With r2SCAN+rVV10, we obtain for the etch step I(g) → I (on the site's own Ge), with the surface's Ge-I parted (the first reaction of I• near the Ge-Si back bond of (*Si)GeI3) on Si(111):H with one H per top Si (surface unit cell of 1.15 nm²) a germanium-iodine distance in the transition-state geometry, for the bond that forms of 2.85 angstrom and a lower-bound estimate of the imaginary harmonic frequency at the transition state of 51 1/cm.